First-principles data

[r²SCAN on r²SCAN+rVV10 geometries] (101)-oriented α-cristobalite SiO2 with a single-silanol surface concentration of 4.9 × 10¹⁴ cm⁻², surface Si atom (bonded to 4 O, and to N of the adsorbate; 1.2 Å below the adsorbate-free surface's top heavy atom) beside the adsorbed product of the step O-AlMe2* + N2H4 → O-AlMe(NHNH2)* + CH4 (earlier: AlMe3 monomer binds at O-H and loses Me as CH4), coverage 0.61 per nm² (remark: the product may have lower forms): ground-state Bader charge of Si = 3.23 e, Bader charge of Si with the core hole (hole charge included) = 3.37 e
[r²SCAN on r²SCAN+rVV10 geometries] bare β-Si3N4(0001), Si atom (bonded to 4 C) of intact adsorbed SiMe4, coverage 0.67 per nm² (remark: the surface is metastable, as it has a lower form; at best metastable, as a reacted form is lower): ground-state Bader charge of Si = 2.77 e, Bader charge of Si with the core hole (hole charge included) = 1.77 e, extra electrons in the adsorbate's Bader volumes with the core hole relative to the ground state (overestimate of charge transfer) = 0.17
[r²SCAN] 4H-silicon carbide in P63mc, interstitial C adjacent to an interstitial O atom, 4H polytype, charge -2, on the C site with 4 Si at 1.88 to 1.90 Å: net atomic charge from Bader analysis for one Si atom 3.3 Å from the center of the defect = 2.76 e, net atomic charge from Bader analysis for one C atom 3.4 Å from the center of the defect = -2.76 e, net atomic charge from Bader analysis for one Si atom 4.0 Å from the center of the defect = 2.77 e
[r²SCAN on r²SCAN+rVV10 geometries] bare, unpassivated (0001) surface of the α polymorph of Al2O3, Si atom (in C2H6ClSi; bonded to 2 C and Cl, and to O of the surface) of reacted SiMe2Cl2 (split into C2H6ClSi (on O) and Cl (on Al)), coverage 0.73 per nm² (remark: other products may be lower): ground-state Bader charge of Si = 2.90 e, Bader charge of Si with the core hole (hole charge included) = 2.24 e, extra electrons in the adsorbate's Bader volumes with the core hole relative to the ground state (overestimate of charge transfer) = 0.26